When hcp Cu (P63/mmc) is calculated with ADP (force field) (remark: without LO-TO splitting), the highest phonon wavenumber at q = 0 (without LO–TO splitting) is 263 1/cm.
When C12H4Br4O2 (P2_1/c) (under an applied pressure of 6 GPa) is calculated with r²SCAN0, the theoretical electronic band gap is 1.95 eV.
We ran GGA-PBEsol on AgPSe (Pnma) ((001) in-plane biaxial strain of -1.6%) and found that its atomic volume is 21.7 A^3/atom.
When MgAgAs-type TiPtGe is calculated with SCAN+rVV10, the atomic volume is 17.1 A^3/atom.
When GaAlP2 (C2/m) is calculated with PBEsol+D3(BJ), the atomic volume is 20.3 A^3/atom.
When Ta5S8 (C2/m) is calculated with v2-sregTM, the theoretical electronic band gap is 0.00 eV.
We ran HSE06 hybrid DFT on CuGaSnSe4 (Imma) and found that its theoretical electronic band gap is 0.71 eV. Measurements on CuGaSnSe4 (tetragonal) find a band gap of 1.42 eV.
We ran PET-OMat-S (machine-learned potential) on ScInAl2N4 (P3m1) (-1% strain applied along the [0001] axis) and found that its E_strain is 0.919 meV/atom and its σ_uniaxial (tensile > 0) is -2.155 GPa.